Simulation summary

Formula, Space group, Functional, Surface energy of the lowest termination of the easiest face [J/m²]
Co2MnGe, Fm-3m, r²SCAN, 1.69